Calculated properties

the P21/c monoclinic phase of HfO2 with Y dopants on 6.25% of cation sites and Ta co-dopants on 6.25% (polar-phase (001) in-plane lattice, ε∥ = +2%, this phase in its lowest-energy epitaxial orientation, single quasirandom Hf28Y2Ta2O64 supercell) was studied in r2SCAN+rVV10, where its average bond length lav of Ta equals 2.039 Å.